Computed values

HSE06 gives a (110) film of Ta3W (about 9 Å thick, with V for the outermost W) a work function φ of 4.84 eV.
r2SCAN predicts that In2Ni6SbSn (11-20) (P-6m2, #187) (6.2 Å thick) has a work function φ of 4.61 eV.
AM05 gives Pd2RuSc3 (110) (P4/mmm, #123) (9.1 Å thick) a work function φ of 3.39 eV.
HISS gives L12 AlPt3 (311) (7.0 Å thick) a work function φ of 5.23 eV.
r2SCAN gives AgGaInLa (110) (F-43m, #216) (7.5 Å thick) (remark: doubtful) a work function φ of 3.69 eV.
PBEsol gives the (10-10) surface of BaLa2Se3 (P-3m1) (15.0 Å film) a work function φ of 3.29 eV.
PBEsol gives the (100) surface of SrAu5Zn (I-4m2) (10.7 Å film) a work function φ of 4.58 eV.
r2SCAN gives Fe3Sc2Si (10-10) (P63/mmc, #194) (12.7 Å thick) (remark: doubtful) a work function φ of 3.62 eV.
r2SCAN+SOC gives Mg2ScY3 (101) (P4/mmm, #123) (3.5 Å thick) a work function φ of 3.13 eV.
PBEsol gives the (100) surface of Ta4In (C2/m) (13.5 Å film) a work function φ of 4.40 eV.
HSE06 predicts that BiPd4Pt4 (100) (I4/mmm, #139) (8.5 Å thick) has a work function φ of 4.84 eV.
WC gives a (100) surface slab of CaScSe2 (approximately 8 Å thick, {110} in cubic notation, with magnesium replacing the outermost calcium) a work function φ of 3.47 eV.
r2SCAN predicts that a (10-10) surface slab of Co3GaMg2 (thickness ≈ 8 Å, indices referred to the ordered cell) (remark: doubtful) has a work function φ of 3.84 eV.
PBEsol predicts that a (001) surface slab of lanthanum monosilicide (LaSi) (thickness ~12 Å, Y replacing the outermost La atoms) has a work function φ of 3.65 eV.
LDA predicts that the (10-10) surface of Hf5In (P-62m) (18.8 Å film) has a work function φ of 2.94 eV.
WC predicts that AlCa2F8 (100) (C2/m, #12) (13.1 Å thick) has a work function φ of 7.42 eV.
r2SCAN predicts that CuGaNSr (100) (P4/nmm, #129) (15.0 Å thick) has a work function φ of 2.74 eV.
vdW-DF2 gives Ag4BaSb2 (100) (P42/mnm, #136) (12.7 Å thick) a work function φ of 4.12 eV.
r2SCAN predicts that a 2D form of S8Sn3Ta (C2/m, #12) (1L) has a work function φ of 5.57 eV.
PBEsol predicts that Ag3Ni3Sn2 (11-20) (R-3m, #166) (8.7 Å thick) has a work function φ of 4.61 eV.
PBEsol gives the (101) surface of Sc2Cu2Sn (P4/mbm) (9.3 Å film) a work function φ of 3.33 eV.
r2SCAN+SOC predicts that In2Pt5 (110) (Cccm, #66) (11.9 Å thick) has a work function φ of 4.85 eV.
rVV10 predicts that a neutral Pt vacancy (next to 4 Se and 2 Te) in a sheet of Pt2Se3Te (24-atom cell) (remark: doubtful) has a work function φ of 5.35 eV.
HSE06 predicts that Ca2CuFeO3Se (100) (P4/nmm, #129) (5.7 Å thick) has a work function φ of 3.26 eV.